Calculated properties

rev-vdW-DF2 predicts that MgSnF4 (Pmn21, #31) (constrained to the MgGeF4 lattice) has a mean nearest-neighbour (NN) spacing of 2.092 angstrom and an average distance from the Sn site to its 4 nearest neighbors of 2.352 angstrom.

GGA-PBEsol gives Sc3Al2InN6 (C2/m, #12) ((001) plane strained biaxially by +1.5%) a strain-induced change in total energy of 6.348 meV per atom and a mean in-plane stress (negative in compression) of 6.237 GPa.

MACE-MPA-0 (machine-learned potential) gives MnFe2Pd3Ni6 (Pm, #6) (uniaxial [001] strain of -0.75%) a strain-induced change in total energy of 0.421 meV per atom and a uniaxial stress σ (positive in tension) of -1.434 GPa.

PW91 predicts that L12 Pd3Fe (Pm-3m, #221) (+2.4% (001) biaxial strain, out-of-plane dimension fixed) has a magnetization M of 1.06 μ_B/atom. In experiments on unstrained Pd3Fe (Cu3Au type (L1_2), Pm-3m), the saturation moment per atom is 0.975 μB.

rev-vdW-DF2 predicts that Nb2SSeTe2 (P3m1) (on the lattice of Re2SSeTe2) has a theoretical energy band gap of 0.00 eV.

r2SCAN+rVV10 predicts that SrTiO3 (Imma, #74) ((001) plane strained biaxially by -2.4%) has a theoretical minimum direct energy gap of 2.347 eV. In experiments on unstrained SrTiO3 (Pm-3m), the smallest direct gap is 3.74 eV (photoelectrolysis quantum efficiency).

TPSS gives ordered HgS0.5Te0.5 (R3m, #160) (+1.5% [11-20] uniaxial strain, lateral dimensions fixed) a density of electronic states g(E) within roughly 0.2 eV on either side of the Fermi level of 0.055 states/eV per atom.

GGA-PBE predicts that YLuO3 (P3m1, #156) (ordered P3m1 structure with 17% unlike-atom pairs) has an atomic volume of 13.4 Å3/atom.